DFT results

orthorhombic Ag2ZnF5 [Cmcm], (010) facet, film thickness 10.8 Å; r2SCAN+SOC; surface energy per unit area: 0.22 J m-2
orthorhombic La4PtNi2Pd [Pmm2]; PBEsol; enthalpy of formation: -0.60 eV per atom
monoclinic Mo3S2Se3Te [Cm], two-dimensional crystal, N = 2 layers; rev-vdW-DF2; orientationally averaged effective hole mass (harmonic average): 1.773 m0
rhombohedral Sr2RuGa [R3m], neutral Sr monovacancy (V_{Sr}) (site 1 of 2), relative to the pure elements, supercell of 28 atoms; r2SCAN; defect formation enthalpy ΔH_f: 2.21 eV
tetragonal CaAg4P2 [P42/mnm], (001) facet, film thickness 4.1 Å; r2SCAN; average nearest-neighbor distance: 2.516 Å; slab thickness between the outermost nuclei: 2.146 Å; minimum atomic pair distance r_min: 2.450 Å
monoclinic Ba4Ag2N [P21/m], (010) facet, film thickness 7.7 Å; PBEsol (remark: doubtful: the cells may differ in a second way, such as a distortion that only some of them made, so their differences needn't come from the stated change); surface energy per unit area: 0.24 J m-2
orthorhombic CoNi3Si8 [Fmmm], As incorporated on the Si sublattice (As_{Si}), site fraction 1/16; PET-OMAD-S (machine-learned potential); substitutional energy: 1.08 eV
rhombohedral ScPt3Ga3 [R-3], neutral Sc monovacancy (V_{Sc}), relative to the pure elements, supercell of 28 atoms; r2SCAN; defect formation enthalpy ΔH_f: 3.16 eV